Simulation summary

ScTiPt in P-62m; PBEsol; cell volume per atom: 18.1 Å³ per atom
orthorhombic C4 Mo1 W3 in Imm2; PBEsol; cell volume per atom: 10.3 Å³ per atom